TM run on zinc-blende indium phosphide, +3.6% shear strain between [001] and [110] finished: ΔE vs. the undeformed cell = 4.320 meV atom⁻¹, shear stress τ = 1.428 GPa
DFT-PBEsol run on BeZnTe2 (space group P-4m2), -0.75% uniaxial strain along [001] finished: ΔE vs. the undeformed cell = 0.297 meV atom⁻¹, axial stress under uniaxial loading (tensile positive) = -0.431 GPa
PET-OMAD-S (machine-learned potential) run on chalcopyrite copper indium telluride, -1% biaxial strain in the (110) plane finished: ΔE vs. the undeformed cell = 1.547 meV atom⁻¹, mean in-plane stress (negative in compression) = -0.833 GPa
DFT-PBEsol run on monoclinic Ga2AsSb (space group Cm), -3% uniaxial strain along [100] finished: ΔE vs. the undeformed cell = 7.596 meV atom⁻¹, axial stress under uniaxial loading (tensile positive) = -3.222 GPa
PET-OMat-S+D3(BJ) (machine-learned potential) run on InGaSe2 (space group P3m1), +4.5% shear strain between [11-20] and [0001] finished: ΔE vs. the undeformed cell = 1.559 meV atom⁻¹, shear stress τ = 0.379 GPa
GFN1-xTB (tight binding) run on Ge3Si5 (space group R3m), +0.8% uniaxial strain along [0001] finished: ΔE vs. the undeformed cell = 0.583 meV atom⁻¹, axial stress under uniaxial loading (tensile positive) = 1.021 GPa
r²SCAN+D3(BJ)-ATM run on rhombohedral KYS2 (space group R-3m), +2% biaxial strain in the (11-20) plane finished: ΔE vs. the undeformed cell = 6.307 meV atom⁻¹, mean in-plane stress (negative in compression) = 1.920 GPa
DFT-PBEsol run on monoclinic Sb3AlNAs3 (space group Cm), +1.5% biaxial strain in the (001) plane finished: ΔE vs. the undeformed cell = 2.114 meV atom⁻¹, mean in-plane stress (negative in compression) = 0.995 GPa